Calculated properties

At the PBEsol on HSE06 geometries level, the Cl–F complex (ClO–FO) in m-O$_{2}$Zr (charge +1, spin 1/2, on the O site with 3 Zr at a mean 2.09 Å and the O site with 3 Zr at a mean 2.09 Å, about C1 symmetry, nucleus: Zr with 5 O at 2.11 to 2.21 Å, 1 F at 2.30 Å and 1 Cl at 2.45 Å, with the most spin) (remark: hardly checked against measurements for such a metal; the orbital term is left out, and may be large; the isotropic part lacks core polarization) shows an axial hyperfine parameter b of ⁹¹Zr (defined by A∥ = a + 2b) of 10.4 MHz.